According to GGA-PBEsol, Y2Al3In3N8 (R-3m, no. 166) (remark: doubtful: the cell and its end members may not have kept one structure) has an enthalpy of mixing ΔH_mix from the R-3m end members YIn3N4 and YAl3N4 of 71.04 meV atom⁻¹.